Calculated properties

Crystal	Space group	Theory	CIELAB lightness L*	CIELAB a*	b*	C*_ab
monoclinic Ni2MgCa3	C2/m, #12	r2SCAN+rVV10	78	1	4	5